IrF3 adsorbed on IrAl(110) exposing both Al and Ir atoms; optB88-vdW//rev-vdW-DF2 (remark: the same calculation in rev-vdW-DF2 missed its lab check); E_ads (negative if bound): -5.43 eV; formation energy (reference species: Ir(s), HF(g), H2(g)): -0.20 eV
gas-phase reaction LaMe3 + H2O → LaMe2(OH) + CH4; ωB97M-V//PBE0-D3(BJ) (remark: not checked against measurements; the reactants first form a complex; the barrier from the reactants' complex may be much higher); ΔH^‡ at 298 K for one step, referenced to isolated reactants: -79.3 kJ mol⁻¹; one-step Gibbs free energy barrier at 298 K and 1 bar relative to the separated reactants: -37 kJ mol⁻¹; one-step Gibbs free energy barrier at 500 K and 1 bar relative to the separated reactants: -8 kJ mol⁻¹; one-step Gibbs free energy barrier at 700 K and 1 bar relative to the separated reactants: 21 kJ mol⁻¹
Pd2Ga in Pnma, geometry optimized at the r²SCAN level, axis convention b < a < c; r2SCAN meta-GGA; mean Fermi velocity vF: 6.22 ×10⁵ m/s
HCl adsorbed on low-cristobalite SiO2(101) with a surface Cl density of 4.9 nm⁻², associative (non-dissociative) adsorption at 0.61 nm⁻²; RPBE-D3//r2SCAN+rVV10 (remark: not checked against measurements); adsorption energy E_ads (negative = exothermic): -0.14 eV
amorphous InGaZnO4, O atom (bonded to 2 Ga and 1 Zn; 2.82 Å from the defect) (the higher in coupling of 2 such) at an O vacancy holding one H (charge -1; as H on metal; the missing O was bonded to 2 Ga and 1 Zn; nearest metals Ga at 1.6 Å, Zn at 1.6 Å, Ga at 1.9 Å, Zn at 3.6 Å and Ga at 3.8 Å); LAK on r2SCAN geometries (remark: such values missed their lab check; a learned potential made the glass; metals trap two of the electrons, and in HSE06 such forms are almost never as stable as charge +1; includes a lasting rearrangement of the glass); ¹⁷O QCC (C_Q): 4.68 MHz
substitutional I atom in the top layer of Ru(10-10), iodine relaxes away from the ideal site; rev-vdW-DF2 (remark: metastable, as the impurity lies lower away from the site); I height above the topmost atoms of the clean surface: 1.20 Å; deviation of the iodine atom from the regular lattice position: 1.34 Å; distance between I and the closest Ru atom: 2.74 Å; Bader charge of the iodine atom: -0.15 e; max. host atom displacement: 0.08 Å
dangling bond on a silicon atom with two Si and one O nearest neighbors, in the vicinity of the Al2O3/Si(001) interface, 0.6 Å into the Si from interface 2, the lower (001) face of Si against Al2O3, total charge 0, reaction: Si• + H2O → Si-OH + H; HISS (remark: one path at one site in one model; a route with other bond changes is lower; the released atom ends up bonded, not free; an end point may not be fully relaxed; not checked against measurements); relative energy of the transition state (zero: separated neutral dangling bond and H2O gas molecule): 0.86 eV
wurtzite ZnO with Mg on 58.3% of the cation sites, stress-free, one quasi-random Mg28Zn20O48 cell, single domain; r2SCAN meta-GGA (remark: not checked against measurements); elastic tensor component C11: 205 GPa; elastic tensor component C12: 113 GPa; elastic tensor component C13: 101 GPa; elastic tensor component C33: 175 GPa; elastic tensor component C44: 49 GPa
WZ Al0.67Sc0.33N(0001) between Ti-terminated TiB2(0001) plates with no voltage across them, thickness 8 cation layers, zigzag-chain ordering of the minority cation, TiB2 in the AlB2 structure strained to the film's in-plane lattice, single domain, abrupt interfaces; PBEsol with a finer k-mesh on r2SCAN+rVV10 geometries (remark: the same calculation in HSE06 missed its lab check; the electrode is strained by up to 6.8%; sensitive to spin); Φn (P pointing away from the interface): 0.41 eV; electron Schottky barrier height with polarization pointing toward the interface: 1.44 eV; p-type SBH (polarization away from the interface): 2.53 eV; hole Schottky barrier height with polarization pointing toward the interface: 1.50 eV
β-silicon nitride in P63/m, nitrogen–silicon divacancy (V_N–V_Si), charge 0, spin 1/2, on the N site with 3 Si at a mean 1.73 Å, about Cs symmetry, nucleus: Si with 4 N at 1.73 to 1.74 Å, 4.04 Å from the atom with the most spin, mean of 2 alike; HSE06 hybrid DFT (remark: the isotropic part lacks core polarization); isotropic hyperfine interaction with the ²⁹Si nucleus: -1.90 MHz; axial component b of the ²⁹Si hyperfine tensor (A∥ = a + 2b): -0.54 MHz
vacancy-compensated Y-doped Pca2₁ Hf0.5Zr0.5O2, Y on 18.8% of cation sites and vacancies on 4.69% of O sites, zero stress, single Hf13Zr13Y6O61 SQS, single domain, axis 1 ∥ long axis, axis 3 ∥ P (fluorite reference); HSE06 hybrid DFT (remark: not checked against measurements; the polar phase is strongly distorted; a more distorted form of the stress-free polar phase is lower; functionals disagree widely); piezoelectric tensor element e33: -0.50 C/m2
reaction Al(CH3)2Cl* → Al(CH3)2* + Cl* on Al-terminated θ-CuAl2(001) precovered with 6.8 CH3 per nm², periodic surface cell of 1.46 square nanometres; r2SCAN+rVV10//rev-vdW-DF2 (remark: this method puts whole depositions too far uphill; the surface itself rearranges; the layer rearranges into a higher form than its reference, and a lower one may exist); ΔrE for separately adsorbed species: 0.32 eV
MgO in Fm-3m, vacancy of O next to a vacancy of O, charge +1, spin 1/2, about D2h symmetry, nucleus: O with 6 Mg at 2.05 to 2.12 Å, 2.09 Å from the atom with the most spin, mean of 4 alike; r2SCAN on HSE06 geometries (remark: in a test radical the isotropic part was over 25% off the all-electron value); ¹⁷O isotropic hyperfine coupling constant: -7.25 MHz; axial component of the ¹⁷O hyperfine tensor, (A∥ − A_iso)/2: -1.76 MHz
fluorinated anatase TiO2(001), with 4.7 terminal F per nm², surface O atom (bonded to 3 Ti; 3.4 Å below the surface's top heavy atom; one of 6 alike); HSE06 ΔSCF on r2SCAN+rVV10 geometries (remark: its lab check passed, but had no case like this; the real surface's full reconstruction is left out); O 1s core ionization energy (vacuum-level reference, calibrated using one measured peak): 536.69 eV
isolated neutral Sc–In atom pair, lowest-energy electronic solution found, head-on encounter, energy as ECM; scalar-relativistic MP2 (remark: not checked against measurements); distance of closest approach at 1 eV: 2.233 Å; distance of closest approach at 10 eV: 1.701 Å; distance of closest approach at 30 eV: 1.419 Å; distance of closest approach at 100 eV: 1.103 Å; distance of closest approach at 300 eV: 0.836 Å; distance of closest approach at 1000 eV: 0.603 Å
reaction Ni(EtCp)2(g) + 4 SiH3Cl(g) → NiSi2(s) + 2 cyclo[C(CCH2)CHCHCHCH](g) + 2 SiCl2(g) + 9 H2(g); r2SCAN+rVV10//rev-vdW-DF2 (remark: this method missed its lab check, putting depositions too far uphill); ZPE-uncorrected reaction energy (electronic energies only): 8.10 eV; reaction free energy at 200 °C with each gas at 1 bar: 2.23 eV; reaction free energy at 300 °C with each gas at 1 bar: 1.23 eV; reaction free energy at 400 °C with each gas at 1 bar: 0.21 eV